Compound & Space group & Case & Method & Remark & Result \\
\hline
Au4Ba3 & Immm & - & vdW-DF3-opt1 & - & DOS within ~0.2 eV of EF 0.597 states/eV per atom \\
Mo2Ti3WC6(110) & C2/m & 8.6 Å film & r2SCAN+SOC & - & DOS within ~0.2 eV of EF 0.402 states/eV per atom \\
Sc2Y3(001) & C2/c & 8.3 Å film & HISS & - & DOS within ~0.2 eV of EF 1.481 states/eV per atom \\
IrSrBN(100) & P4/nmm & 13.1 Å film & HSE12 & - & DOS within ~0.2 eV of EF 0.192 states/eV per atom \\
BaSrIn & F-43m & (110) surface, 8.6 Å film & DFT-HSE06 & - & DOS within ~0.2 eV of EF 1.267 states/eV per atom \\
Al2CuAg2 & R3m & - & r2SCAN+rVV10 & - & DOS within ~0.2 eV of EF 0.222 states/eV per atom \\
YGe3 & Cmcm & - & DFT-PBEsol & - & DOS within ~0.2 eV of EF 0.312 states/eV per atom \\
Cu2LaP2 & P4/nmm & - & vdW-DF2 & - & DOS within ~0.2 eV of EF 0.186 states/eV per atom \\
Al3Cu4W(110) & P4/mmm & 3.9 Å film & HSEsol & - & DOS within ~0.2 eV of EF 0.297 states/eV per atom \\
Cu6Au5Ni(010) & Cmmm & 5.8 Å film & DFT-r2SCAN & doubtful & DOS within ~0.2 eV of EF 0.367 states/eV per atom \\
Pd3Co4(100) & Immm & 3.9 Å film & DFT-PBEsol & - & DOS within ~0.2 eV of EF 1.029 states/eV per atom; spin polarisation near the Fermi level -61.55 %; largest local magnetic moment (spin contribution) 2.021 μ_B \\
WTaSi & - & (010)-oriented slab, about 9 Å thick ({100} on the underlying tetragonal axes), with Zr for the outermost Ta & DFT-PBEsol & - & DOS within ~0.2 eV of EF 0.880 states/eV per atom \\
CuHfSc & - & (100)-oriented slab, about 8 Å thick & DFT (LDA) & - & DOS within ~0.2 eV of EF 1.375 states/eV per atom \\
Au4Pd4Cr(110) & I4/mmm & 11.9 Å film & AM05 & not the ground state & DOS within ~0.2 eV of EF 0.799 states/eV per atom; spin polarisation near the Fermi level 50.52 %; largest local magnetic moment (spin contribution) 3.176 μ_B \\
Bi2RhY & P4/nmm & - & DFT-PBEsol & - & DOS within ~0.2 eV of EF 0.642 states/eV per atom; Voigt–Reuss–Hill shear modulus 28.67 GPa; VRH-averaged elastic modulus E 76.43 GPa; elastic constant C11 116.8 GPa; elastic constant C12 59.41 GPa; elastic constant C13 53.60 GPa \\
Zn4PdHf(101) & P4/mmm & 11.5 Å film & DFT-PBEsol & - & DOS within ~0.2 eV of EF 0.521 states/eV per atom \\